Calculated properties

According to Boltzmann equation in PET-MAD, on a structure that the potential relaxed and DFT didn't, LiHf4TiCo5Sb4Te2 [P3m1] (temperature: 300) has a proportion of lattice thermal conductivity due to interband phonon tunnelling at 300 K (Boltzmann transport, machine-learned interatomic potential) of 6.29 %, a 4ph share of the total scattering rate of heat-carrying phonons at 300 K (phonon BTE with an ML potential) of 6.3 %, a MFP below which phonons contribute 50% of κ$_{lat}$ at 300 K (ML potential, BTE) of 20.7 nm, a lattice thermal conductivity along the a axis at 300 K from the Boltzmann transport equation with a machine learning interatomic potential of 4.76 W/m·K, a lattice thermal conductivity κ$_{b}$ at 300 K from BTE calculations with an ML potential of 4.76 W/m·K and a c-axis phonon thermal conductivity κ$_{ph}$ at T = 300 K (Boltzmann transport equation, MLFF) of 0.63 W/m·K.
According to r2SCAN+U, Tl$_{2}$PbVO$_{4}$ [P2$_{1}$/m] has a compression modulus of 25 GPa.
According to Boltzmann equation in r2SCAN, Ru$_{2}$TiSi [Fm$\bar{3}$m] has an off-diagonal fraction κ$_{OD}$/κ$_{L}$ at 300 K (BTE, r2SCAN) of 1.00 %, a κ$_{ph}$ anisotropy ratio (max/min, 300 K, r2SCAN-BTE) of 1.00, a smallest eigenvalue of the κ$_{L}$ tensor at 300 K (r2SCAN-BTE) of 33.27 W/m·K, an average phonon broadening relative to mode frequency at 300 K from the BTE with the r2SCAN functional of 0.30 % and an average lattice thermal conductivity at 300 K from the Boltzmann transport equation with r2SCAN of 33.27 W/m·K.
At the HSE06 with spin-orbit coupling level, CH$_{2}$ClF (chlorofluoromethane) [P2$_{1}$] shows a difference between the minimum direct gap and the fundamental gap (HSE06+SOC) of 0.04 eV, a HSE06 overall share of valence-band-edge spins along a single axis of 100 %, a HSE06 VBM valley splitting of 0.000 meV, a Rashba contribution to the spin texture at the conduction band edge (HSE06) of 0.00 % and a Rashba-like share of the spin pattern at the top of the valence band (HSE06 hybrid functional) of 0.00 %.
At the r2SCAN meta-GGA level, CuInS$_{2}$ (copper indium sulfide) [Pmc2$_{1}$] shows a shear modulus μ of 27 GPa and a modulus of elasticity of 72 GPa.
At the r2SCAN meta-GGA level, SnGe2O6 [Pbcn] shows a magnetic moment per atom of 0.00 μ_B/atom.
At the r2SCAN+rVV10 level, Sr$_{7}$LaO$_{8}$ [Fm$\bar{3}$m] shows a crystal density of 5.40 g/cm³, a signed distance to the hull of all other phases (positive above) of 30 meV per atom, a cohesive energy (E$_{coh}$) of 5.57 eV/atom and a D(E$_{F}$) of 0.16 per eV per atom.
At the r2SCAN meta-GGA level, Fe$_{8}$Co$_{7}$Ni (110) [P4/mmm] shows an electron work function of 4.90 eV.
At the r2SCAN meta-GGA level, Cs$_{2}$HgGe [Cmcm] shows a V/N of 41.5 Å^3/atom.
At the strained cells' stresses (r2SCAN) level, Bi$_{6}$WO$_{12}$ [R$\bar{3}$] (temperature: 900, bands: hse06, carriers: electrons, doping: 19) shows a longitudinal modulus C$_{L}$ as entered in AMSET of 104 GPa.
According to a model fitted to full electron-phonon transport (PBEsol, on bands fitted to HSE06's), Mg3TeO6 [R3] (carriers: electrons) has a highest direction-averaged electron power factor (PF), modelled by a fit to full matrix elements of 4.0 μW/(cm K²).
At the r2SCAN+rVV10 level, Th2Bi3Te [P4mm] shows a V/N of 31.5 Å^3/atom.
According to Boltzmann equation in PET-MAD, on a structure that the potential relaxed and DFT didn't, CsGaSCl$_{2}$ [Pnma] (temperature: 300) has an average phonon linewidth-to-frequency ratio at 300 K from the Boltzmann transport equation with a machine-learned interatomic potential of 9.02 %.
According to r2SCAN+rVV10, MgHg$_{3}$Te$_{4}$ [I$\bar{4}$2m] has a compression modulus of 42 GPa.
According to r2SCAN+rVV10, the (104) surface of SrCu2Ge2 [I4/mmm] has a surface energy of 1.15 J m⁻².
At the HSE06 hybrid DFT level, Li$_{6}$C$_{3}$Cl$_{2}$ [Pbca] shows a computed band-gap energy of 3.47 eV.
At the HSE06 hybrid DFT level, Zn$_{2}$WMo$_{2}$O$_{8}$ [Cmc2$_{1}$] shows a computed band-gap energy of 2.73 eV.
At the r2SCAN+rVV10 level, the (001) surface of Hg2GeTe4 [I-4] (remark: may be polar) shows a surface energy of 0.56 J m⁻².
According to r2SCAN meta-GGA, Lu5TiPt6 [Amm2] has a formation energy of -1.28 eV/atom.
According to r2SCAN meta-GGA, SnP2O7 [P63/m] has a conduction-band effective mass of 0.61 m₀.
At the r2SCAN meta-GGA level, NaTlS [Pnma] shows a V/N of 24.8 Å^3/atom.
According to strained cells' stresses (r2SCAN+rVV10), LuSc$_{5}$Au$_{6}$Sb$_{8}$ [I$\bar{4}$] (temperature: 600, bands: hse06, carriers: holes, doping: 19) has a longitudinal modulus C$_{L}$ as entered in AMSET of 147 GPa.
According to r2SCAN, without spin-orbit coupling, over all directions, Sr$_{2}$PbTiO$_{6}$ [P2$_{1}$/c] has a conduction-band effective mass of 0.41 m₀.
At the r2SCAN meta-GGA level, monoclinic Cs5KO7Ti2 [Pc, monoclinic] shows a crystal density of 4.33 g/cm³, a signed distance to the hull of all other phases (positive above) of 6 meV per atom and a cohesive energy (E$_{coh}$) of 4.63 eV/atom.
At the r2SCAN+rVV10 level, SnMoO$_{2}$S$_{2}$ [P3m1] shows a formation energy of -1.36 eV/atom.
According to r2SCAN meta-GGA, the (120) surface of LiAl2TaN4 [Pmn21] has a surface energy of 1.92 J m⁻².
According to Eliashberg theory (on r2SCAN's linear response, with PBEsol's spin-orbit correction), PdBi$_{2}$ [I4/mcm] (spin-orbit: if heavy) has a coherence length ξ of the defect-free superconductor from r2SCAN, with any correction for spin-orbit interaction of 81 nm, a relative spread of the superconducting gap over the Fermi surface (r2SCAN, with any SOC correction) of 37 % and a λ⟨ω²⟩ (r2SCAN, with any SOC correction) of 52 meV².
At the r2SCAN+rVV10 level, rhombohedral NaS4Sc3 [R-3m, rhombohedral] shows a compression modulus of 77 GPa.
According to r2SCAN meta-GGA, LiMg$_{3}$SnB$_{4}$H (0001) [P3m1] has a surface energy of 0.53 J m⁻².
According to HSE06 hybrid DFT, BaSrO$_{2}$ [R$\bar{3}$m] has a V/N of 19.1 Å^3/atom.
According to a learned potential, at 300 K with vibrations, on a structure that the potential relaxed and DFT didn't, OsSi2 [Cmce] has a V(300 K) from an ML potential including phonons of 14.10 Å^3/atom.
According to Boltzmann equation in PET-MAD, on a structure that the potential relaxed and DFT didn't, Ba$_{7}$Ru$_{2}$O$_{12}$ [P2$_{1}$2$_{1}$2] (temperature: 300) has a proportion of lattice thermal conductivity due to interband phonon tunnelling at 300 K (Boltzmann transport, machine-learned interatomic potential) of 54.28 %, a 4ph share of the total scattering rate of heat-carrying phonons at 300 K (phonon BTE with an ML potential) of 7.0 %, a MFP below which phonons contribute 50% of κ$_{lat}$ at 300 K (ML potential, BTE) of 3.5 nm, a lattice thermal conductivity along the a axis at 300 K from the Boltzmann transport equation with a machine learning interatomic potential of 0.69 W/m·K, a lattice thermal conductivity κ$_{b}$ at 300 K from BTE calculations with an ML potential of 0.76 W/m·K and a c-axis phonon thermal conductivity κ$_{ph}$ at T = 300 K (Boltzmann transport equation, MLFF) of 0.58 W/m·K.